Simulation summary

compound	method	remark	result
amorphous La0.5Ti0.35Sc0.15Ox	r²SCAN with HSE06's shift	a learned potential made the glass	theoretical Tauc gap 4.65 eV; RI at 633 nm 2.144
amorphous Se0.39Ge0.27Si0.22Sb0.12	r²SCAN with HSE06's shift	a learned potential made the glass	RI at 1550 nm 3.555
amorphous Zr0.5Bi0.31Ti0.19Ox	r²SCAN with HSE06's shift	a learned potential made the glass	theoretical Tauc gap 3.88 eV; RI at 633 nm 2.302
amorphous Sb40S50Se10	r²SCAN with HSE06's shift	a learned potential made the glass; this method failed a lab check: Tauc gap, between like materials	theoretical Tauc gap 1.82 eV
amorphous Ta45Si35La20 oxide	a learned potential	-	mass density (ρ) 5.518 g/cm3; atom density 67.87 atoms/nm³; mean cation co-ordination number 5.412
amorphous boron silicon aluminum oxynitride (B0.5Si0.39Al0.11O0.956N0.493)	DFT (r2SCAN)	a learned potential made the glass	DC dielectric constant 5.11
amorphous Te0.5Se0.36Ge0.14	r²SCAN with HSE06's shift	a learned potential made the glass	RI at 1550 nm 3.634
amorphous Zr0.59Ti0.23Bi0.18Ox	r²SCAN+rVV10	a learned potential made the glass	mass density (ρ) 5.916 g/cm3; Young's modulus (Y) 111 GPa; mean number of nearest neighbours around a cation 6.20; mean bond distance 2.130 Å; formation energy -3.22 eV/atom
amorphous B0.68Y0.17P0.15Ox	DFT (r2SCAN)	a learned potential made the glass	DC dielectric constant 6.06
amorphous Si0.81B0.19Ox	r²SCAN with HSE06's shift	a learned potential made the glass	theoretical Tauc gap 8.47 eV; RI at 633 nm 1.450
amorphous Si0.61K0.3Na0.09Ox	r²SCAN+rVV10	a learned potential made the glass	mass density (ρ) 2.284 g/cm3; Young's modulus (Y) 38.8 GPa; mean number of nearest neighbours around a cation 4.88; mean bond distance 2.205 Å; formation energy -2.78 eV/atom
amorphous La0.36Hf0.35Zr0.29Ox	DFT (r2SCAN)	a learned potential made the glass	DC dielectric constant 21.8
amorphous Hf0.79Al0.21Ox	r²SCAN with HSE06's shift	a learned potential made the glass	theoretical Tauc gap 5.57 eV; RI at 633 nm 2.021
amorphous Ge0.5Te0.32Sb0.09Sn0.09	r²SCAN+rVV10	a learned potential made the glass	mass density (ρ) 5.635 g/cm3; Young's modulus (Y) 41.4 GPa; average coordination number 3.31; mean bond distance 2.673 Å; formation energy 0.0632 eV/atom
amorphous Si71Al23B6 oxynitride with 30% N	r²SCAN with HSE06's shift	a learned potential made the glass	theoretical Tauc gap 5.61 eV; RI at 633 nm 1.678
amorphous Si0.59B0.34Zr0.07Ox	r²SCAN+rVV10	a learned potential made the glass	mass density (ρ) 2.364 g/cm3; Young's modulus (Y) 52.4 GPa; mean number of nearest neighbours around a cation 3.75; mean bond distance 1.589 Å; formation energy -2.87 eV/atom
amorphous Se0.37S0.31As0.19Te0.13	r²SCAN with HSE06's shift	a learned potential made the glass	RI at 1550 nm 3.038
amorphous zinc indium oxide (In/(Zn+In) = 0.38)	DFT (r2SCAN)	a learned potential made the glass	DC dielectric constant 12.6
amorphous Si0.73Ba0.15K0.12Ox	DFT (r2SCAN)	a learned potential made the glass	DC dielectric constant 6.27
amorphous Hf0.43La0.39Ti0.18Ox	DFT (r2SCAN)	a learned potential made the glass	DC dielectric constant 22.2
amorphous Sn0.5Si0.3W0.2Ox	r²SCAN+rVV10	a learned potential made the glass	mean number of nearest neighbours around a cation 5.02; mean bond distance 1.903 Å; formation energy -2.14 eV/atom
amorphous silver-antimony-selenium (10 at.% Ag, 40 at.% Sb and 50 at.% Se)	r²SCAN with HSE06's shift	a learned potential made the glass	RI at 1550 nm 4.013
amorphous TiZrOx (Ti:Zr = 80:20)	r²SCAN+rVV10	a learned potential made the glass	mass density (ρ) 4.290 g/cm3; Young's modulus (Y) 127 GPa; mean number of nearest neighbours around a cation 5.94; mean bond distance 1.992 Å; formation energy -3.37 eV/atom
amorphous H35Si30N25O10 at 2.206 g/cm³	r²SCAN+rVV10	a learned potential made the glass	Young's modulus (Y) 78.3 GPa; mean bond distance 1.723 Å; formation energy -0.925 eV/atom; scalar pressure 2.3 GPa
amorphous silicon-nitrogen-oxygen-hydrogen (30 at.% Si, 20 at.% N, 10 at.% O and 40 at.% H, mass density 2.102 g cm⁻³)	DFT (r2SCAN)	a learned potential made the glass	DC dielectric constant 5.22
amorphous Si0.51Li0.33B0.16Ox	r²SCAN with HSE06's shift	a learned potential made the glass	theoretical Tauc gap 6.98 eV; RI at 633 nm 1.500
amorphous Si95Y5 oxynitride with 62% N	r²SCAN+rVV10	a learned potential made the glass	mass density (ρ) 3.018 g/cm3; Young's modulus (Y) 181 GPa; mean number of nearest neighbours around a cation 4.12; mean bond distance 1.759 Å; formation energy -1.73 eV/atom
amorphous Si0.51K0.28P0.16Li0.05Ox	r²SCAN+rVV10	a learned potential made the glass	mass density (ρ) 2.277 g/cm3; Young's modulus (Y) 40.9 GPa; mean number of nearest neighbours around a cation 4.74; mean bond distance 2.120 Å; formation energy -2.73 eV/atom
amorphous silicon boron aluminum oxynitride (Si0.67B0.17Al0.16O0.806N0.686)	r²SCAN with HSE06's shift	a learned potential made the glass	theoretical Tauc gap 5.36 eV; RI at 633 nm 1.762
amorphous Si0.89P0.11Ox	r²SCAN with HSE06's shift	a learned potential made the glass	theoretical Tauc gap 7.93 eV; RI at 633 nm 1.491
amorphous Se0.5Sb0.2Ag0.15As0.15	r²SCAN with HSE06's shift	a learned potential made the glass	RI at 1550 nm 3.480
amorphous Se0.5Te0.42Ge0.08	r²SCAN with HSE06's shift	a learned potential made the glass	RI at 1550 nm 3.695